Relaxed structures from a DFT study of an ordered monolayer of the phosphonic acid C12H27O3P (R-PO(OH)2 → RPO3H* + ½ H2, R = dodecyl) on bare Re(0001)

They can include metastable forms, forms that only their symmetry keeps from distorting, and reference structures, such as a clean host or a free molecule. Many lattices were held, and may come from another functional. Learned potentials proposed many of the starting structures, and made any amorphous part.

A slab (12 C, 26 H, 3 O, 1 P and 12 Re atoms), relaxed in rev-vdW-DF2 with the first 6 atoms held:
54
Lattice="0 4.7658 0 -4.1273 -2.3829 0 0 0 42" pbc="T T F"
Re -1.376 -0.794 1
Re -2.752 1.589 1
Re 0 1.589 1
Re -2.752 -1.589 3.226
Re -1.376 0.794 3.226
Re 0 3.177 3.226
Re -1.382 -0.787 5.534
Re -2.759 1.591 5.534
Re -0.013 1.596 5.538
Re -2.758 -1.58 7.622
Re -1.382 0.796 7.666
Re -0.008 3.185 7.651
O -1.298 0.872 9.853
O -0.13 3.2 9.868
O -2.689 2.994 10.043
H -3.437 2.308 10.101
P -1.253 2.3 10.379
C -1.108 2.227 12.175
H -2.299 0.434 12.309
H -0.103 1.802 12.346
H -1.09 3.258 12.571
C -2.162 1.371 12.879
H -3.14 1.888 12.859
H -0.77 0.558 14.312
C -1.76 1.055 14.321
H -2.913 -0.762 14.497
H -1.613 1.998 14.882
C -2.746 0.168 15.073
H -3.731 0.671 15.126
H -1.281 -0.678 16.417
C -2.272 -0.188 16.481
H -3.406 2.747 16.654
H -2.109 0.739 17.062
C -3.229 -1.099 17.244
H -0.088 1.779 17.331
H -1.738 2.793 18.546
C -2.723 -1.476 18.635
H -3.856 1.459 18.828
H -2.54 -0.556 19.222
C -3.673 2.382 19.41
H -0.531 0.497 19.502
H -2.176 1.514 20.708
C -3.158 2.016 20.801
H -0.177 2.579 21.027
H -2.965 2.943 21.375
C -4.105 1.124 21.597
H -0.957 4.014 21.696
H -2.609 0.24 22.879
C -3.575 0.766 22.986
H -0.638 1.347 23.28
H -3.353 1.695 23.54
C -0.407 2.289 23.803
H -1.361 2.814 23.976
H -4.111 -0.348 24.787

A slab (12 C, 26 H, 3 O, 1 P and 12 Re atoms), relaxed in rev-vdW-DF2 with the first 6 atoms held:
54
Lattice="0 4.7658 0 -4.1273 -2.3829 0 0 0 42" pbc="T T F"
Re -1.376 -0.794 1
Re -2.752 1.589 1
Re 0 1.589 1
Re -2.752 -1.589 3.226
Re -1.376 0.794 3.226
Re 0 3.177 3.226
Re -1.387 -0.787 5.537
Re -2.756 1.594 5.535
Re -0.008 1.59 5.534
Re -0.009 3.176 7.621
Re -2.761 -1.587 7.65
Re -1.379 0.797 7.665
O -2.836 -1.488 9.866
O -1.403 0.687 9.854
O -3.935 0.833 10.039
H -3.713 1.823 10.098
P -2.618 -0.066 10.377
C -2.496 -0.15 12.176
H -1.534 1.777 12.297
H -1.631 -0.814 12.357
H -3.388 -0.671 12.565
H -3.218 1.785 12.834
C -2.281 1.197 12.868
H -0.891 0.423 14.324
C -1.82 1.026 14.317
H -0.831 2.941 14.483
H -2.567 0.433 14.879
C -1.559 2.334 15.056
H -2.49 2.932 15.094
H -0.105 1.507 16.425
C -1.029 2.116 16.473
H -0.023 4.021 16.644
H -1.755 1.512 17.049
C -0.734 3.407 17.229
H -1.662 -0.758 17.3
H -3.371 0.186 18.555
C -0.171 3.171 18.63
H -3.287 2.691 18.818
H -0.881 2.554 19.213
C -3.997 2.071 19.399
H -0.796 0.291 19.483
H -2.503 1.215 20.707
C -3.431 1.813 20.795
H -2.43 -1.048 21.03
H -0.011 3.564 21.364
C -3.138 -1.687 21.593
H -4.068 -1.093 21.686
H -1.634 2.222 22.887
C -2.574 2.797 22.986
H -1.616 -0.033 23.279
H -3.273 2.14 23.534
C -2.317 -0.704 23.801
H -3.252 -0.144 23.964
H -1.888 -0.936 24.79

A slab (12 C, 26 H, 3 O, 1 P and 12 Re atoms), relaxed in rev-vdW-DF2 with the first 6 atoms held:
54
Lattice="0 4.7658 0 -4.1273 -2.3829 0 0 0 42" pbc="T T F"
Re -1.376 -0.794 1
Re -2.752 1.589 1
Re 0 1.589 1
Re -2.752 -1.589 3.226
Re -1.376 0.794 3.226
Re 0 3.177 3.226
Re -1.385 -0.786 5.522
Re -2.762 1.592 5.533
Re -0.015 1.596 5.55
Re -2.753 -1.585 7.621
Re -1.389 0.797 7.665
Re -0.006 3.181 7.653
O -4.041 0.687 9.895
O -1.35 0.898 9.862
O -2.933 -1.636 9.976
H -3.129 2.138 10.076
P -0.119 1.634 10.369
C -0.142 1.572 12.172
H -2.123 -0.618 12.33
H -0.272 0.502 12.417
H -1.056 2.086 12.517
H -3.005 0.837 12.796
C -3.021 -0.266 12.869
C -2.961 -0.708 14.332
H -3.018 2.952 14.368
H -0.815 4.165 14.531
H -3.861 -0.347 14.868
C -1.712 -0.262 15.084
H -1.66 0.844 15.098
C -1.656 -0.803 16.512
H -1.724 2.858 16.481
H -3.633 1.656 16.708
H -2.548 -0.464 17.071
H -0.337 0.697 17.34
C -0.398 4.359 17.279
H -0.407 2.661 18.617
C -0.343 3.765 18.685
H -2.32 1.451 18.902
H -1.239 -0.685 19.254
C -3.218 1.761 19.47
H -3.157 2.863 19.552
H -3.236 0.042 20.781
C -3.177 1.144 20.867
H -1.028 1.221 21.114
H -4.08 1.448 21.429
C -1.937 1.518 21.674
H -1.884 2.619 21.771
H -1.94 -0.218 22.957
C -1.909 0.882 23.064
H -3.883 -1.376 23.38
H -2.83 1.158 23.607
C -0.692 1.279 23.893
H -0.669 2.367 24.066
H -0.695 0.784 24.877

A slab (12 C, 26 H, 3 O, 1 P and 12 Re atoms), relaxed in rev-vdW-DF2 with the first 6 atoms held:
54
Lattice="0 4.7658 0 -4.1273 -2.3829 0 0 0 42" pbc="T T F"
Re -1.376 -0.794 1
Re -2.752 1.589 1
Re 0 1.589 1
Re -2.752 -1.589 3.226
Re -1.376 0.794 3.226
Re 0 3.177 3.226
Re -1.388 -0.789 5.533
Re -2.766 1.597 5.524
Re -0.008 1.597 5.55
Re -1.39 0.801 7.623
Re -2.756 -1.585 7.665
Re -0.012 3.181 7.653
O -2.793 -1.483 9.863
O -0.102 3.072 9.896
O -1.212 0.751 9.972
H -1.021 -0.241 10.076
P -4.024 -0.746 10.371
C -4.01 -0.812 12.174
H -2.031 1.754 12.312
H -3.871 -1.881 12.417
H -3.102 -0.29 12.525
H -1.16 3.207 12.807
C -1.14 2.103 12.865
H -1.155 0.533 14.342
C -1.214 1.639 14.321
H -3.364 1.74 14.502
H -0.322 1.994 14.871
C -2.472 2.073 15.066
H -2.526 3.179 15.095
H -2.475 0.409 16.443
C -2.539 1.514 16.487
H -0.563 3.977 16.682
H -1.647 1.842 17.054
H -3.855 -1.756 17.33
C -3.797 1.906 17.256
H -3.788 0.193 18.574
C -3.852 1.296 18.656
H -1.875 -1.025 18.887
H -2.954 1.605 19.226
H -1.037 0.384 19.544
C -0.973 4.048 19.451
H -0.945 2.315 20.743
C -1 3.417 20.842
H -3.144 -1.278 21.126
H -0.087 3.712 21.394
C -2.227 -0.982 21.671
H -2.281 0.119 21.776
H -2.195 2.041 22.944
C -2.228 3.14 23.058
H -0.249 0.877 23.402
H -1.299 3.416 23.587
C -3.435 -1.237 23.907
H -3.457 -0.15 24.089
H -3.423 -1.74 24.886

A slab (24 C, 52 H, 6 O, 2 P and 28 Re atoms), relaxed in rev-vdW-DF2 with the first 14 atoms held:
112
Lattice="-6.8788 -7.1486 0 4.1273 -2.3829 0 0 0 42" pbc="T T F"
Re -2.752 -7.943 1
Re -4.127 -5.56 1
Re -1.376 -5.56 1
Re -2.752 -3.177 1
Re 0 -3.177 1
Re 2.751 -3.177 1
Re 1.376 -0.794 1
Re -5.503 -6.354 3.226
Re -2.751 -6.354 3.226
Re 0 -6.354 3.226
Re -1.376 -3.971 3.226
Re 1.376 -3.971 3.226
Re 0 -1.589 3.226
Re 2.752 -1.589 3.226
Re -1.397 -5.578 5.53
Re -2.774 -3.177 5.523
Re -0.005 -3.174 5.53
Re 2.727 -3.181 5.536
Re 1.352 -0.788 5.538
Re -2.769 -7.944 5.554
Re -4.149 -5.565 5.558
Re -0.001 -6.357 7.645
Re -1.385 -3.969 7.577
Re -0.027 -1.588 7.642
Re 2.727 -1.584 7.627
Re -5.526 -6.359 7.688
Re -2.747 -6.341 7.666
Re 1.349 -3.993 7.676
O 0.067 -1.588 9.833
O -5.632 -6.247 9.922
O -2.534 -6.231 9.931
O 1.191 -3.94 9.856
O 2.617 -1.809 10.022
O -0.016 -6.559 10.058
H -3.423 -4.896 10.133
H 3.37 -2.486 10.099
P -1.461 -7.201 10.443
P 1.178 -2.502 10.356
H -1.164 -2.702 11.839
C 0.98 -2.501 12.139
H -3.674 -7.376 12.325
C -1.517 -7.183 12.258
H -0.353 -4.196 12.314
C -0.381 -3.108 12.508
H 1.038 -1.447 12.464
H -2.812 -8.879 12.647
H -1.423 -6.121 12.552
H -4.74 -5.316 12.633
H 1.813 -3.044 12.617
C -2.796 -7.792 12.854
H 1.235 -5.32 13.665
C -0.75 -2.828 13.96
H -0.72 -1.733 14.136
H -2.157 -4.452 14.197
C -2.127 -3.356 14.348
H -5.092 -7.683 14.365
C -2.937 -7.544 14.363
H -2.894 -6.455 14.556
H 0.015 -3.256 14.636
H 2.599 -2.047 14.776
C -4.242 -8.101 14.94
H -2.07 -7.979 14.899
H -0.509 -5.512 15.564
C -2.485 -3.03 15.794
H 1.681 -4.314 15.94
H -3.892 -4.645 16.083
C 0.275 -5.929 16.226
H 0.251 -0.778 16.294
C -4.471 -7.809 16.426
H -1.708 -3.444 16.467
H -4.428 -6.716 16.598
H 1.024 -2.291 16.773
C 1.061 -1.194 16.925
H -3.649 -8.242 17.028
H -2.201 -5.702 17.491
C -0.047 -5.593 17.679
H -0.007 -4.494 17.816
H -1.442 -7.21 18.007
C -1.405 -6.111 18.143
H 2.733 -3.371 18.203
H -3.381 -3.62 18.335
C 0.762 -0.881 18.392
H -6.078 -6.934 18.551
H -0.639 -2.504 18.702
C -0.6 -1.407 18.853
H 1.558 -1.306 19.034
H -3.862 -5.893 19.435
C -1.707 -5.768 19.6
H -1.672 -4.668 19.728
H -3.088 -7.392 19.953
C -3.057 -6.292 20.083
H 1.053 -3.588 20.126
H -0.902 -6.168 20.246
C -0.919 -1.088 20.314
H 3.242 -2.374 20.466
H -2.313 -2.714 20.632
C 1.85 -3.999 20.776
H -0.124 -1.503 20.963
H -5.53 -6.105 21.38
C -3.359 -5.943 21.54
H -3.333 -4.844 21.659
H -4.731 -7.584 21.951
C -4.708 -6.484 22.01
H -0.635 -3.837 22.058
H -2.552 -6.336 22.186
C 1.535 -3.671 22.236
H 1.559 -2.574 22.373
H 0.157 -5.315 22.643
C 0.182 -4.214 22.696
H 2.337 -4.073 22.881
H -4.924 -6.201 23.053
H -0.041 -3.926 23.735

A slab (24 C, 52 H, 6 O, 2 P and 28 Re atoms), relaxed in rev-vdW-DF2 with the first 14 atoms held:
112
Lattice="-6.8788 2.3829 0 -5.503 -4.7658 0 0 0 42" pbc="T T F"
Re -8.255 -3.177 1
Re -5.503 -3.177 1
Re -9.63 -0.794 1
Re -6.879 -0.794 1
Re -4.127 -0.794 1
Re -1.376 -0.794 1
Re -5.503 1.589 1
Re -6.879 -3.972 3.226
Re -11.006 -1.589 3.226
Re -8.255 -1.589 3.226
Re -5.503 -1.589 3.226
Re -2.752 -1.589 3.226
Re -6.879 0.794 3.226
Re -4.127 0.794 3.226
Re -8.243 -3.181 5.546
Re -5.501 -3.188 5.55
Re -9.63 -0.81 5.528
Re -6.877 -0.801 5.526
Re -4.127 -0.791 5.511
Re -1.361 -0.796 5.524
Re -5.499 1.59 5.565
Re -8.244 -1.576 7.644
Re -5.478 -1.597 7.619
Re -2.747 -1.59 7.579
Re -6.898 0.799 7.65
Re -4.122 0.778 7.635
Re -6.889 -3.974 7.683
Re -10.978 -1.596 7.692
O -5.431 -1.657 9.791
O -6.919 -3.807 9.881
O -10.921 -1.786 9.922
O -6.926 0.847 9.916
O -7.968 -1.499 10.041
H -4.682 -0.324 10.043
O -4.383 0.66 10.03
H -7.69 -0.512 10.108
P -6.652 -2.401 10.37
P -5.671 1.576 10.431
H -4.29 -2.803 12.011
H -4.646 -1.097 12.1
C -6.408 -2.356 12.162
C -5.709 1.541 12.255
C -4.945 -2.073 12.516
H -6.086 0.543 12.546
H -3.617 1.093 12.531
H -6.744 -3.324 12.572
H -11.981 -2.501 12.576
H -9.494 -1.954 12.584
H -7.072 -1.586 12.592
C -9.855 -2.943 12.918
H -2.965 -0.762 13.847
H -9.453 -0.096 13.814
C -4.682 -2.057 14.013
C -3.223 -1.733 14.312
C -9.864 -3.001 14.456
H -4.956 -3.032 14.463
H -5.34 -1.312 14.503
H -7.761 -3.462 14.636
H -8.124 -1.741 14.677
H -4.716 0.771 14.789
H -10.592 -2.273 14.858
C -8.475 -2.723 15.046
H -1.178 -0.396 15.641
H -7.671 0.266 15.597
C -2.905 -1.69 15.799
C -8.322 1.012 16.094
H -3.172 -2.66 16.26
H -3.554 -0.941 16.292
H -6.239 -3.164 16.583
C -8.359 -2.734 16.575
H -6.621 -1.447 16.623
C -6.928 -2.426 17.037
H -9.058 -1.998 17.013
H -3.172 1.048 16.97
H -5.904 0.61 17.446
H -11.789 -2.434 17.489
C -8.022 1.041 17.588
C -6.568 1.355 17.928
H -8.3 0.067 18.034
H -1.802 -0.598 18.076
H -4.589 -2.841 18.462
H -4.972 -1.122 18.505
C -6.71 -2.413 18.552
C -5.26 -2.099 18.938
H -7.002 -3.39 18.979
H -7.385 -1.671 19.019
H -10.084 -2.103 19.402
H -4.199 0.942 19.358
C -6.318 1.373 19.433
C -4.877 1.683 19.825
H -6.612 0.396 19.861
H -6.993 2.114 19.903
H -9.75 -0.122 20.308
C -4.991 -2.077 20.445
H -3.253 -0.787 20.352
C -3.533 -1.762 20.794
H -5.27 -3.054 20.885
H -5.653 -1.334 20.929
H -8.025 -3.503 21.302
C -10.161 -3.073 21.338
H -8.411 -1.774 21.352
C -8.719 -2.762 21.73
H -10.843 -2.334 21.798
H -4.957 0.714 21.753
H -1.484 -0.438 22.236
H -7.981 0.213 22.183
C -3.242 -1.737 22.297
C -1.781 -1.424 22.626
H -3.52 -2.711 22.739
H -8.579 -2.762 22.823
H -3.897 -0.99 22.783
H -8.484 0.964 23.713

A slab (24 C, 52 H, 6 O, 2 P and 28 Re atoms), relaxed in rev-vdW-DF2 with the first 14 atoms held:
112
Lattice="-6.8788 -7.1486 0 4.1273 -2.3829 0 0 0 42" pbc="T T F"
Re -2.752 -7.943 1
Re -4.127 -5.56 1
Re -1.376 -5.56 1
Re -2.752 -3.177 1
Re 0 -3.177 1
Re 2.751 -3.177 1
Re 1.376 -0.794 1
Re -5.503 -6.354 3.226
Re -2.751 -6.354 3.226
Re 0 -6.354 3.226
Re -1.376 -3.971 3.226
Re 1.376 -3.971 3.226
Re 0 -1.589 3.226
Re 2.752 -1.589 3.226
Re -2.761 -7.957 5.533
Re -4.15 -5.562 5.531
Re -1.379 -5.557 5.53
Re -2.776 -3.185 5.536
Re -0.021 -3.171 5.537
Re 2.735 -3.179 5.536
Re 1.356 -0.789 5.556
Re -4.141 -8.727 7.628
Re -2.774 -6.348 7.581
Re -1.39 -3.975 7.644
Re 1.367 -3.976 7.616
Re -0.023 -6.37 7.676
Re -5.521 -6.342 7.699
Re -0.011 -1.595 7.669
O -1.26 -3.948 9.85
O -5.703 -6.318 9.906
O -0.128 -6.297 9.859
O 1.303 -4.182 10.048
O 2.794 -1.699 9.976
O 0.043 -1.514 9.956
H -2.089 -2.507 10.095
H 1.936 -2.182 10.135
P -0.155 -4.87 10.371
P 0.06 -0.054 10.423
H -2.48 -5.063 11.895
C -6.871 -7.145 12.24
C -0.33 -4.874 12.156
H -1.664 -6.565 12.323
H 1.985 -2.633 12.393
H -2.702 -8.457 12.509
C -1.685 -5.482 12.542
H -0.263 -3.823 12.489
H -5.936 -7.604 12.612
H 0.509 -5.423 12.617
H -1.231 -1.739 12.641
C 2.897 -3.039 12.87
H -4.169 -5.319 13.753
C -2.022 -5.228 14.006
H -3.435 -6.848 14.245
H -1.981 -4.138 14.202
C -3.394 -5.754 14.414
H 0.631 -2.941 14.398
C 2.786 -2.824 14.387
H 2.847 -1.74 14.604
H -1.244 -5.675 14.656
H 1.426 -4.467 14.787
H -0.474 -0.901 14.901
C 1.478 -3.375 14.965
H -1.748 -7.905 15.677
C -3.72 -5.449 15.872
H -3.666 -4.353 16.033
H -5.14 -7.052 16.163
C -5.086 -5.957 16.321
H -0.901 -3.19 16.329
H -2.935 -5.882 16.522
C 1.257 -3.098 16.455
H 1.317 -2.008 16.639
H -0.146 -4.714 16.795
C -0.094 -3.619 16.955
H 2.076 -3.548 17.049
H -3.409 -8.103 17.625
C -5.379 -5.636 17.784
H -1.195 -6.922 17.933
H 0.091 -0.091 18.122
C -2.609 -8.525 18.264
H -2.541 -3.403 18.256
H -4.58 -6.063 18.421
C -0.382 -3.312 18.426
H -0.332 -2.217 18.589
H -1.793 -4.923 18.749
C -1.744 -3.826 18.898
H 0.416 -3.744 19.059
H 1.833 -1.139 19.585
C -2.888 -8.186 19.726
H -2.838 -7.087 19.859
H 2.594 -2.646 20.096
H -0.075 -5.991 20.206
C 2.64 -1.547 20.225
H -2.081 -8.599 20.36
C -2.043 -3.502 20.363
H -2.001 -2.406 20.511
H -3.442 -5.119 20.709
C -3.398 -4.021 20.846
H -1.242 -3.92 21.002
H 0.183 -1.326 21.548
C -4.522 -8.342 21.685
H -4.479 -7.244 21.803
H 0.967 -2.816 22.111
H -1.736 -6.219 22.166
C 1.006 -1.716 22.17
H -3.714 -8.744 22.323
C 0.437 -6.066 22.31
H 0.47 -4.968 22.441
H -5.072 -5.316 22.744
C -0.912 -6.598 22.792
H -2.881 -4.086 22.945
H 0.805 -1.43 23.214
H -1.117 -6.305 23.833

A slab (12 C, 26 H, 3 O, 1 P and 16 Re atoms), relaxed in rev-vdW-DF2 with the first 8 atoms held:
58
Lattice="-2.7515 -4.7658 0 4.1273 -2.3829 0 0 0 42" pbc="T T F"
Re 1.376 -5.56 1
Re 0 -3.177 1
Re 2.751 -3.177 1
Re 1.376 -0.794 1
Re -1.376 -3.971 3.226
Re 1.376 -3.971 3.226
Re 0 -1.589 3.226
Re 2.752 -1.589 3.226
Re 1.363 -5.543 5.528
Re 2.73 -3.175 5.527
Re 1.343 -0.784 5.522
Re -0.016 -3.159 5.558
Re -1.398 -3.966 7.637
Re 2.732 -1.592 7.586
Re 1.348 -3.98 7.655
Re -0.001 -1.561 7.688
O 1.155 -4.084 9.881
O 0.19 -1.651 9.874
H 2.084 -5.352 10.197
O -1.328 -3.698 10.18
P 0.141 -3.067 10.431
H 2.587 -2.825 11.774
C 0.459 -2.983 12.205
H 1.811 -1.292 12.165
C 1.845 -2.359 12.452
H 0.415 -4.015 12.595
H -0.342 -2.408 12.703
H -2.452 -4.807 13.44
H 0.973 -5.636 13.887
C 2.312 -2.512 13.9
C 0.962 -6.714 14.141
H 2.305 -3.586 14.172
H 1.591 -2.027 14.585
H -0.559 -4.443 15.136
C 1.448 -6.896 15.579
H -1.258 -2.88 15.566
C -1.276 -3.957 15.826
H 0.055 -0.824 15.835
H 0.733 -6.414 16.274
H 1.323 -4.056 16.832
C -0.799 -4.135 17.267
H 0.617 -2.498 17.269
H -0.816 -5.212 17.525
C 0.601 -3.576 17.522
H -1.519 -3.653 17.955
H 3.197 -3.657 18.548
C 1.072 -3.763 18.964
H 2.471 -2.111 18.991
H 1.065 -4.842 19.212
C 2.464 -3.191 19.235
H 0.343 -3.293 19.652
H 0.936 -0.806 20.253
C 2.93 -3.382 20.68
H 1.543 -6.451 20.805
H -1.184 -2.079 20.917
C 0.182 -0.396 20.945
H 2.188 -2.93 21.364
H 0.525 -0.595 21.973

A slab (12 C, 26 H, 3 O, 1 P and 16 Re atoms), relaxed in rev-vdW-DF2 with the first 8 atoms held:
58
Lattice="2.7515 4.7658 0 -5.503 0 0 0 0 42" pbc="T T F"
Re -2.751 1.589 1
Re 0 1.589 1
Re -1.376 3.971 1
Re 1.376 3.971 1
Re -4.127 0.794 3.226
Re -1.376 0.794 3.226
Re -2.751 3.177 3.226
Re 0 3.177 3.226
Re -2.748 1.578 5.532
Re -0.003 1.591 5.527
Re -1.365 3.973 5.534
Re 1.363 3.978 5.538
Re -4.143 0.789 7.629
Re -2.756 3.179 7.576
Re -1.377 0.809 7.669
Re 0.005 3.176 7.676
O -1.499 0.858 9.851
O 0.065 3.298 9.937
O -4.089 0.634 10.022
H -4.322 1.57 10.265
P 0.13 4.755 10.398
H -3.292 3.825 11.892
C -2.465 0.036 12.196
H -2.219 1.08 12.455
H 1.006 2.824 12.723
C 1.41 3.853 12.656
H -0.674 4.553 12.675
H -1.746 2.995 13.712
H -0.232 0.486 13.861
C 2.027 4.267 13.991
C -2.459 3.257 14.52
H 1.233 4.424 14.745
H -2.978 2.312 14.777
H 0.026 2.454 15.447
H -1.151 4.698 15.456
C -1.677 3.761 15.73
C -0.663 2.75 16.263
H -2.381 4.04 16.537
H -1.191 1.822 16.561
H 0.685 4.197 17.142
H -3.662 1.949 17.183
C 0.149 3.275 17.446
C 1.154 2.262 17.993
H 0.616 1.344 18.302
H -0.54 3.583 18.255
H -1.845 1.461 18.929
H -2.995 3.709 18.863
C -3.536 2.793 19.173
C -2.538 1.78 19.732
H -3.08 0.865 20.042
H 1.277 3.111 19.979
H -1.189 3.225 20.608
H -0.028 0.962 20.696
C -1.731 2.31 20.918
C -0.742 1.286 21.472
H -2.426 2.628 21.716
H -1.266 0.386 21.833
H -0.161 1.694 22.314

A slab (12 C, 26 H, 3 O, 1 P and 16 Re atoms), relaxed in rev-vdW-DF2 with the first 8 atoms held:
58
Lattice="-2.7515 -4.7658 0 4.1273 -2.3829 0 0 0 42" pbc="T T F"
Re 1.376 -5.56 1
Re 0 -3.177 1
Re 2.751 -3.177 1
Re 1.376 -0.794 1
Re -1.376 -3.971 3.226
Re 1.376 -3.971 3.226
Re 0 -1.589 3.226
Re 2.752 -1.589 3.226
Re 1.351 -5.554 5.547
Re -1.381 -5.548 5.543
Re -0.022 -3.179 5.525
Re 2.728 -3.163 5.524
Re 1.363 -3.965 7.64
Re -1.384 -3.947 7.648
Re -0.013 -1.569 7.583
Re 2.722 -1.601 7.695
O -1.206 -3.847 9.874
O 2.537 -1.491 9.93
O 1.313 -4.193 10.009
H 2.025 -4.921 10.083
P -0.141 -4.817 10.41
H -0.773 -2.603 12.045
C -0.221 -4.692 12.212
H -1.194 -5.129 12.501
H 0.907 -2.861 12.504
H 0.568 -5.325 12.657
C -0.12 -3.23 12.68
H 2.86 -3.405 13.797
C -0.524 -3.02 14.14
H -1.52 -3.475 14.309
H 0.407 -1.077 14.359
C -0.589 -1.536 14.508
H 0.174 -3.551 14.816
H 2.207 -1.707 15.524
C 3.069 -3.647 15.936
H 1.139 -6.413 16.054
H 2.095 -4.148 16.103
C 2.924 -2.155 16.24
H -0.354 -1.724 16.656
H -1.204 -4.711 17.241
H 0.485 -4.604 17.745
C 2.466 -1.859 17.668
H 1.512 -2.386 17.862
C -0.466 -5.133 17.951
H 3.195 -2.285 18.384
H 2.286 -5.307 18.979
C -0.908 -4.838 19.384
H -0.145 -2.815 19.457
H 0.895 -0.604 19.589
C -1.091 -3.348 19.675
H -0.168 -5.261 20.089
H 1.743 -3.479 20.704
C -1.511 -3.055 21.116
H 1.665 -5.958 21.33
H 3.424 -3.419 21.276
C 2.462 -3.943 21.399
H -0.766 -3.489 21.808
H 2.11 -3.756 22.425
